In-Ga-Zn oxide (amorphous, 1:2:1 metal atomic ratio), Ga atom (neighbours O at 1.81, 1.83 and 1.92 Å; H at 1.58 Å; nearest metal Zn at 2.78 Å; 1.58 Å from the defect) at an O vacancy holding two H (charge +2; as one H on metal and a hydroxyl; the missing O was bonded to 1 In, 2 Ga and 1 Zn; nearest metals Ga at 1.7 Å, Ga at 2.2 Å, In at 2.4 Å, Zn at 2.5 Å and Zn at 3.6 Å) by LAK ΔSCF on r2SCAN geometries (remark: not checked against measurements; a learned potential made the glass; without the cell's charged background, about 0.2 eV higher per unit of positive charge) → core-electron binding energy shift ΔCEBE of Ga 2p from the Ga mean in the defect-free film -0.19 eV
In-Ga-O in the amorphous phase (In:Ga at. ratio 1:1), Ga atom (neighbours O at 1.85, 1.91, 1.93, 1.95 and 1.96 Å; nearest metal Ga at 2.94 Å; 2.54 Å from the defect) at interstitial H (charge +1; as a hydroxyl; nearest metals Ga at 2.5 Å, Ga at 2.6 Å, In at 2.7 Å, In at 3.0 Å and In at 3.0 Å) by r2SCAN ΔSCF (remark: not checked against measurements; a learned potential made the glass; without the cell's charged background, about 0.2 eV higher per unit of positive charge) → core-electron binding energy shift ΔCEBE of Ga 2p from the Ga mean in the defect-free film -0.19 eV
amorphous InGaZnO4, Ga atom (with a share of the trapped electrons; neighbours O at 1.94, 1.95 and 1.97 Å; nearest metal Zn at 2.44 Å; 1.47 Å from the defect) at an O vacancy holding one H (charge -1; as H on metal; the missing O was bonded to 3 In and 1 Ga; nearest metals Ga at 1.5 Å, Zn at 1.9 Å, Ga at 2.2 Å, Zn at 3.2 Å and Ga at 3.3 Å) by HSE06 ΔSCF on r2SCAN geometries (remark: not checked against measurements; a learned potential made the glass; metals trap two of the electrons, and in HSE06 such forms are almost never as stable as charge +1; without the cell's charged background, about 0.2 eV higher per unit of positive charge) → core-electron binding energy shift ΔCEBE of Ga 2p from the Ga mean in the defect-free film -0.28 eV
GaN, vacancy-vacancy pair (V_Ga–V_N), charge -2, atom: Ga with 3 N at 1.96 to 1.99 Å, 1.8 Å from the defect by r2SCAN ΔSCF (remark: such values missed their lab check, which had only other elements) → Ga 2p XPS chemical shift relative to the defect-free host -0.50 eV, initial-state component of the gallium 2p XPS chemical shift, referenced to the defect-free host -0.14 eV, screening contribution to the Ga 2p binding-energy shift with respect to the pristine crystal -0.36 eV
amorphous In-Ga-Zn oxide (In:Ga:Zn = 4:2:3), Ga atom (neighbours O at 1.78, 1.81, 1.86 and 1.91 Å; nearest metal Zn at 2.83 Å; 2.56 Å from the defect) at an O vacancy (charge +2; the missing O was bonded to 2 In and 2 Ga; nearest metals Ga at 2.3 Å, In at 2.3 Å, Ga at 2.6 Å, In at 2.6 Å and In at 3.4 Å) by r2SCAN ΔSCF (remark: not checked against measurements; a learned potential made the glass; without the cell's charged background, about 0.2 eV higher per unit of positive charge) → core-electron binding energy shift ΔCEBE of Ga 2p from the Ga mean in the defect-free film 0.40 eV
In-Ga-Zn oxide (amorphous, 2:1:2 metal atomic ratio), Ga atom (neighbours O at 1.83, 1.84, 1.85 and 1.87 Å; nearest metal Zn at 3.07 Å), pristine, quenched model 3 by HSE06 ΔSCF on r2SCAN geometries (remark: not checked against measurements; a learned potential made the glass) → core-electron binding energy shift ΔCEBE of Ga 2p from the Ga mean in the defect-free film 0.03 eV
Ga-Zn-O in the amorphous phase (Ga:Zn at. ratio 1:5), Ga atom (neighbours O at 1.82, 1.84, 1.88 and 1.89 Å; nearest metal Zn at 3.05 Å; 2.28 Å from the defect) at interstitial H (charge +1; as a hydroxyl; nearest metals Ga at 2.3 Å, Zn at 2.6 Å, Ga at 2.7 Å, Zn at 2.9 Å and Zn at 3.1 Å) by HSE06 ΔSCF on r2SCAN geometries (remark: not checked against measurements; a learned potential made the glass; without the cell's charged background, about 0.2 eV higher per unit of positive charge) → core-electron binding energy shift ΔCEBE of Ga 2p from the Ga mean in the defect-free film 0.00 eV
β-Ga2O3 [C2/m], vacancy-vacancy pair (V_O–V_O), charge 0, on the O site with 3 Ga at 1.84 to 1.94 Å, atom: Ga with 3 O at 1.89 to 1.93 Å and 1 Ga at 2.49 Å, 1.6 Å from the defect by r2SCAN ΔSCF (remark: such values missed their lab check, which had only other elements) → Ga 2p binding energy shift with respect to the corresponding site in the pristine bulk -0.33 eV, Ga 2p core-level shift with respect to the site-averaged pristine bulk value -0.29 eV, initial-state term of ΔE_B(Ga 2p) (defective minus perfect crystal, same site) 0.14 eV, screening contribution to the Ga 2p binding-energy shift with respect to the corresponding site in the pristine crystal -0.47 eV
amorphous Ga-Zn oxide (Ga:Zn = 5:1), Ga atom (with a share of the trapped electrons; neighbours O at 1.84, 1.87 and 1.87 Å; nearest metal Ga at 2.44 Å; 1.49 Å from the defect) at an O vacancy (charge 0; the missing O was bonded to 3 Ga; nearest metals Ga at 1.5 Å, Ga at 1.6 Å, Ga at 2.2 Å, Ga at 3.4 Å and Ga at 3.7 Å) by HSE06 ΔSCF on r2SCAN geometries (remark: not checked against measurements; a learned potential made the glass) → core-electron binding energy shift ΔCEBE of Ga 2p from the Ga mean in the defect-free film -0.45 eV
In-Ga-Zn oxide (amorphous, 1:1:2 metal atomic ratio), Ga atom (with a share of the trapped electrons; neighbours O at 1.87, 1.88 and 1.89 Å; nearest metal Ga at 2.55 Å; 1.83 Å from the defect) at an O vacancy (charge 0; the missing O was bonded to 2 Ga and 1 Zn; nearest metals Ga at 1.5 Å, Ga at 1.8 Å, Ga at 3.2 Å, Zn at 3.3 Å and Zn at 3.4 Å) by LAK ΔSCF on r2SCAN geometries (remark: not checked against measurements; a learned potential made the glass; includes a lasting rearrangement of the glass) → core-electron binding energy shift ΔCEBE of Ga 2p from the Ga mean in the defect-free film -0.64 eV
In-Ga-Zn oxide (amorphous, 1:4:1 metal atomic ratio), Ga atom (neighbours O at 1.89, 1.91, 1.92, 1.94 and 2.20 Å; nearest metal Ga at 3.00 Å; 2.07 Å from the defect) at an O vacancy (charge +2; the missing O was bonded to 1 In and 2 Ga; nearest metals Ga at 2.1 Å, Ga at 2.3 Å, Ga at 2.5 Å, In at 2.9 Å and Ga at 2.9 Å) by r2SCAN ΔSCF (remark: not checked against measurements; a learned potential made the glass; without the cell's charged background, about 0.2 eV higher per unit of positive charge) → core-electron binding energy shift ΔCEBE of Ga 2p from the Ga mean in the defect-free film 0.77 eV
GaP, chlorine incorporated on the phosphorus sublattice, charge +2, atom: Ga with 3 P at 2.31 Å and 1 Cl at 2.68 Å, 2.7 Å from the defect by PBEsol ΔSCF on r2SCAN geometries (remark: such values missed their lab check, which had only other elements) → Ga 2p XPS chemical shift relative to the defect-free host 1.07 eV
a-SiO2/β-Ga2O3(-201), Ga atom (bonded to 6 O at 1.94 to 2.10 Å; 7.0 Å into the β-Ga2O3 from the interface) in a stack by HSE06 ΔSCF (remark: atoms' shifts narrowly missed their lab check; one small model of the interface) → Ga 2p core-level shift relative to the mean binding energy inside the β-Ga2O3 -0.06 eV
In-Ga-O in the amorphous phase (In:Ga at. ratio 3:1), random atom, no defects introduced by r2SCAN ΔSCF (remark: not checked against measurements; a learned potential made the glass) → mean Ga 2p binding energy of 8 sites minus that of all Ga atoms in the defect-free film -0.08 eV, ΔBE(Ga 2p) relative to the Ga mean in the defect-free film (min of 8 sites) -0.36 eV, XPS binding-energy shift of Ga 2p from the gallium average in the defect-free film (highest value among 8 sites) 0.30 eV, 1σ width of the Ga 2p core-level shift (CLS) distribution for 8 sites 0.23 eV, mean Ga 2p core-level binding-energy shift over the 5 sites bonded to 4 O (relative to the Ga mean in the defect-free film) -0.03 eV, mean Ga 2p core-level binding-energy shift over the 3 sites bonded to 5 O (relative to the Ga mean in the defect-free film) -0.16 eV
GaAs, gallium-site vacancy, charge -3, atom: Ga with 4 As at 2.42 to 2.49 Å, 3.9 Å from the defect by HSE06 ΔSCF on r2SCAN geometries (remark: such values missed their lab check, which had only other elements; one k-point can split like atoms by about 0.3 eV) → Ga 2p XPS chemical shift relative to the defect-free host -0.84 eV
SiO2/GaN (polar faces), Ga atom (bonded to 3 N at 1.97 to 2.10 Å and 1 Ga at 2.67 Å; 1.8 Å from the defect's centre; 5.8 Å into the GaN from the interface at the Ga face (0001) of GaN) at an N vacancy (charge -1; 5.9 Å into the GaN from the interface at the N face (000-1) of GaN) in a stack by HSE06 ΔSCF (remark: atoms' shifts narrowly missed their lab check; one small model of the interface) → Ga 2p CLS vs. the mean BE in the defect-free GaN interior -0.79 eV